PBEsol, at 300 K with vibrations gives ZrIrBi [F-43m] a volume at 300 K with vibrations by PBEsol of 22.03 Å³ per atom.